According to LDA, ordered HgTe₀.₇₅S₀.₂₅ (#215) has a compression modulus of 51 GPa. According to PBEsol, Heusler ScAg₂In has a compression modulus of 100 GPa. Experimentally, BN (P63mc) has a bulk modulus of 400 GPa (wurtzite, 300 K). At the PET-OMAD-S (machine-learned potential) level, w-boron nitride shows a compression modulus of 366 GPa. At the PET-MAD-S 1.6 (machine-learned potential) level, ordered Ga₀.₅In₀.₅N (#166) shows a compression modulus of 212 GPa. At the PBEsol level, ordered Sc₀.₅In₀.₅N (#166) (+3.6% shear strain between [0001] and [1-100]) shows a compression modulus of 195 GPa. Experimentally, AlP (F-43m) has a bulk modulus of 95 GPa. According to LDA, zinc-blende AlP (F-43m) has a compression modulus of 90 GPa. According to LDA, HfCu₂Al (#225) (on the lattice of TiCu2Al) has a compression modulus of 237 GPa. According to PBEsol, K₂HgO₂ (#139) has a compression modulus of 32 GPa.